ErCdGa (No. 189) by r2SCAN -> intensity reflection coefficient at 450 nm 58 %, intensity reflection coefficient at 550 nm 54 %, intensity reflection coefficient at 633 nm 55 %, intensity reflection coefficient at 650 nm 55 %
LaCoRh2B (P4/mmm) by r2SCAN -> intensity reflection coefficient at 450 nm 50 %, intensity reflection coefficient at 550 nm 56 %, intensity reflection coefficient at 633 nm 55 %, intensity reflection coefficient at 650 nm 54 %
Pd5Pt6Cu (Immm) by r2SCAN -> intensity reflection coefficient at 450 nm 69 %, intensity reflection coefficient at 550 nm 74 %, intensity reflection coefficient at 633 nm 77 %, intensity reflection coefficient at 650 nm 77 %
La8SiSe4S3 (R-3m) by r2SCAN+rVV10 -> intensity reflection coefficient at 450 nm 20 %, intensity reflection coefficient at 550 nm 21 %, intensity reflection coefficient at 633 nm 25 %, intensity reflection coefficient at 650 nm 27 %
PaMnFeP2 (No. 119) by r2SCAN -> intensity reflection coefficient at 450 nm 56 %, intensity reflection coefficient at 550 nm 56 %, intensity reflection coefficient at 633 nm 54 %, intensity reflection coefficient at 650 nm 55 %
V3CrFe2 (No. 123) by r2SCAN -> intensity reflection coefficient at 450 nm 53 %, intensity reflection coefficient at 550 nm 53 %, intensity reflection coefficient at 633 nm 52 %, intensity reflection coefficient at 650 nm 52 %
ScPd3Ga (No. 63) by r2SCAN -> intensity reflection coefficient at 450 nm 39 %, intensity reflection coefficient at 550 nm 48 %, intensity reflection coefficient at 633 nm 50 %, intensity reflection coefficient at 650 nm 51 %
TiMnSi (No. 189) by r2SCAN -> intensity reflection coefficient at 450 nm 48 %, intensity reflection coefficient at 550 nm 48 %, intensity reflection coefficient at 633 nm 56 %, intensity reflection coefficient at 650 nm 57 %
MgPd4PtAs (No. 123) by r2SCAN -> intensity reflection coefficient at 450 nm 55 %, intensity reflection coefficient at 550 nm 60 %, intensity reflection coefficient at 633 nm 63 %, intensity reflection coefficient at 650 nm 63 %
Ni3Sb (No. 221) by r2SCAN -> intensity reflection coefficient at 450 nm 45 %, intensity reflection coefficient at 550 nm 57 %, intensity reflection coefficient at 633 nm 64 %, intensity reflection coefficient at 650 nm 65 %
TaPd2Se3 (No. 11) by r2SCAN+rVV10 -> intensity reflection coefficient at 450 nm 39 %, intensity reflection coefficient at 550 nm 37 %, intensity reflection coefficient at 633 nm 37 %, intensity reflection coefficient at 650 nm 37 %
Ir2CuZn (No. 12) by r2SCAN -> intensity reflection coefficient at 450 nm 60 %, intensity reflection coefficient at 550 nm 62 %, intensity reflection coefficient at 633 nm 66 %, intensity reflection coefficient at 650 nm 66 %
Nb12IrIn3 (No. 47) by r2SCAN -> intensity reflection coefficient at 450 nm 58 %, intensity reflection coefficient at 550 nm 62 %, intensity reflection coefficient at 633 nm 65 %, intensity reflection coefficient at 650 nm 64 %
Sc2HfGa (No. 123) by r2SCAN -> intensity reflection coefficient at 450 nm 46 %, intensity reflection coefficient at 550 nm 49 %, intensity reflection coefficient at 633 nm 55 %, intensity reflection coefficient at 650 nm 56 %
ScCuBeP2 (No. 156) by r2SCAN -> intensity reflection coefficient at 450 nm 39 %, intensity reflection coefficient at 550 nm 44 %, intensity reflection coefficient at 633 nm 46 %, intensity reflection coefficient at 650 nm 46 %
NbIrZn (P-62m) by r2SCAN -> intensity reflection coefficient at 450 nm 54 %, intensity reflection coefficient at 550 nm 57 %, intensity reflection coefficient at 633 nm 56 %, intensity reflection coefficient at 650 nm 55 %